Within r2SCAN+U+rVV10, Cs2CrI2Cl2 [Cmce] is found to have a volume per atom of 37 Å³ per atom.
Within r²SCAN, Ti₄Mn₃Ga [Pmmm, No. 47] is found to have a volume per atom of 14 Å³ per atom.
MnTl₂SnPo₄ [I4̄2m, No. 121] was studied in r2SCAN+rVV10, where its volume per atom equals 34 Å³ per atom.
Within r²SCAN, Ca2Pd2Sn [Fdd2] is found to have a volume per atom of 23 Å³ per atom.
Within r²SCAN, K₄Sc₃RuO₈ [R3̄m, No. 166] is found to have a volume per atom of 13 Å³ per atom.
Within r²SCAN, Ca₂Cu₃GaGe₄ [P4̄m2, No. 115] is found to have a volume per atom of 18 Å³ per atom.
Within r²SCAN, Sc₂Pt₃Si₅ [Cmc2₁, No. 36] is found to have a volume per atom of 16 Å³ per atom.
Cs₂Ag₂BaI₆ [C2/m, No. 12] was studied in r2SCAN+rVV10, where its volume per atom equals 47 Å³ per atom.
Within r2SCAN+U, Sr2CoNpO6 [P21/c] is found to have a volume per atom of 14 Å³ per atom.
Within r²SCAN, YPtF₇ [P2₁/c, No. 14] is found to have a volume per atom of 14 Å³ per atom.
Pb₄Sn₃WO₁₃ [R3m, No. 160] was studied in r²SCAN, where its volume per atom equals 14 Å³ per atom.
Tl₂IF [Pnma, No. 62] was studied in r2SCAN+rVV10, where its volume per atom equals 29 Å³ per atom.